Simulation summary

[r2SCAN on r2SCAN+rVV10 geometries] amorphous InGaZnO4 bearing 6.9 OH groups per square nanometer, surface Ga atom (bonded to 4 O, and to F of the adsorbate; 1.5 Å below the adsorbate-free surface's top heavy atom) beside reacted F2 (split into F (on Ga and Zn) and F (on Ga)), surface concentration Γ = 0.86 nm⁻² (remark: one small patch, and a learned potential made the glass; the surface is metastable, as it has a lower form; other products may be lower): Bader effective charge of gallium in the ground state = 1.97 e, Bader charge of Ga with the core hole (hole charge included) = 2.36 e
[r2SCAN] β-Ga2O3 in C2/m, Al on Ga's site next to interstitial Ga, charge +1, on the Ga site with 4 O at 1.84 to 1.87 Å, atom: Ga with 4 O at 1.95 to 2.05 Å, 1 Ga at 2.26 Å and 1 Al at 2.60 Å, part of the defect: ground-state partial charge on gallium from Bader analysis = 1.39 e
[r2SCAN] zinc-blende gallium monoarsenide in F-43m, nitrogen incorporated on the arsenic sublattice neighboring oxygen incorporated on the arsenic sublattice, defect charge of +1: Bader partial charge q on one gallium atom lying 4.2 Å from the defect center = 0.83 e, average Bader charge of 2 As atoms 5.1 Å from the defect center = -0.67 e, average Bader charge of 2 As atoms 5.4 Å from the defect center = -0.68 e, Bader partial charge q on one arsenic atom lying 5.9 Å from the defect center = -0.67 e
[r2SCAN] wurtzite gallium mononitride in P6_3mc, zinc incorporated on the gallium sublattice neighboring a nitrogen vacancy, charge +2, atom: Ga with 3 N at 1.87 Å, 2.3 Å from the defect: ground-state partial charge on gallium from Bader analysis = 1.49 e, shift in the QTAIM atomic charge of Ga from its value in the defect-free crystal = -0.12 e
[r2SCAN on r2SCAN+rVV10 geometries] hydroxylated α-Al2O3 (0001) facet with bridge-bonded OH at a surface concentration of 15.3/nm², Ga atom (bonded to C, and to O of the surface) of intact adsorbed GaMe, surface concentration Γ = 0.73 nm⁻²: Bader effective charge of gallium in the ground state = 0.55 e, Bader charge of Ga with the core hole (hole charge included) = 1.10 e, increase in the adsorbate's Bader electron population with the core hole (an overestimate of the charge transfer) = 0.25
[r2SCAN] an extra Ga atom in amorphous Al2O3, charge +1, mean over cells (remark: a learned potential made the glass): Q_Bader(Ga) at the initial minimum of the migration path = 0.74 e, M_tot at the migration IS = 0 μB, first-neighbor distance of Ga at the starting point of the migration path = 1.97 Å, strain energy of the glass in the initial state of migration = 2.33 eV
[r2SCAN on r2SCAN+rVV10 geometries] O-terminated TiN(111) (1 ML of O on the sites of the next N layer, with H on one third of the O atoms), Ga atom (bonded to 3 C, and to O of the surface) of intact adsorbed GaEt3, surface concentration Γ = 1.08 nm⁻² (remark: an idealized termination): Bader effective charge of gallium in the ground state = 1.32 e